Calculations on CoPdN (P4/mmm) with r2SCAN yield a heat of formation of 0.22 eV atom⁻¹. Calculations on CsRbSc4Hf4N10 (P2/m) with r2SCAN yield a heat of formation of -1.78 eV atom⁻¹. Calculations on Cs2Ba4CuZn4Si29 (I-4) with r2SCAN yield a heat of formation of -0.19 eV atom⁻¹. With PBEsol, we obtain for Ta11Ru6Hg2 (P4/nmm) a heat of formation of -0.23 eV atom⁻¹.